## cubic Mn1 O6 Po1 Sr2 (space group Fm3̄m)
r2SCAN+U results
saturation magnetization: 0.00 T

## trigonal Cl7 Fe2 (space group P3̄1m)
r2SCAN+rVV10 results
saturation magnetization: 0.43 T

## monoclinic rubidium hexafluorocobaltate(III) (Rb₃CoF₆) (space group C2/m)
r2SCAN+U results
remark: the magnetic order is undecided
saturation magnetization: 0.00 T
ferromagnetic stabilization energy relative to the lowest competing magnetic order: 0.0 meV per magnetic atom

## tetragonal O6 Re1 Sr2 Ti1 (space group I4/m)
r2SCAN results
saturation magnetization: 0.00 T
modulus of the electron spin polarization P(EF): 0.0 %
ferromagnetic stabilization energy relative to the lowest competing magnetic order: -191.6 meV per magnetic atom

## monoclinic chromium(II) oxide (CrO) (space group C2/m)
r2SCAN+U results
saturation magnetization: 0.00 T

## rhombohedral Mn2 O6 Ru1 Ti1 (space group R3)
r2SCAN+U results
saturation magnetization: 0.86 T
ferromagnetic stabilization energy relative to the lowest competing magnetic order: 24 meV per magnetic atom

## tetragonal Ac2 Mn1 Ni1 O6 (space group I4/m)
r2SCAN+U results
saturation magnetization: 0.48 T
ferromagnetic stabilization energy relative to the lowest competing magnetic order: 42.2 meV per magnetic atom

## rhombohedral Cl9 Cs3 Mo2 (space group R3m)
r2SCAN+U results
saturation magnetization: 0.00 T